First-principles data

According to HISS, hexagonal ZrTi₆Sb₆ (zirconium titanium antimonide) (P6/mmm) has an electronic density of states near the Fermi level (within about 0.4 eV) of 0.301 states/eV per atom.
According to vdW-DF3-opt2, a neutral Ga vacancy (site 2 of 6) in triclinic Ga₆PAs₂Sb₃ (P1) (24-atom cell, from the pure elements) (remark: doubtful: it includes the strain energy of another functional's geometry) has a defect formation enthalpy ΔH_f of 1.5 eV.
According to DFT (r2SCAN), a neutral N interstitial in ScGe3 (Cmcm) (32-atom cell) has an electronic density of states near the Fermi level (within about 0.4 eV) of 0.300 states/eV per atom.
According to hybrid DFT (HSE06), a neutral Y vacancy (next to 2 Ni and 5 Pt) in Y3Pt2Ni (P21/m) (24-atom cell) has an electronic density of states near the Fermi level (within about 0.4 eV) of 0.496 states/eV per atom.